Compound	Space group	System	Theory	⟨dNN⟩ [angstrom]	Slab thickness between the outermost nuclei [angstrom]	Shortest interatomic distance [angstrom]
(001)-oriented ordered In0.5GaAl0.5Se3 surface	No. 15	6.5 Å slab	r²SCAN	2.412	5.986	2.359